Calculated properties

Ga₄Pt₃TiY₂ in P4̄m2
functional: r²SCAN
E_form: -0.94 eV/atom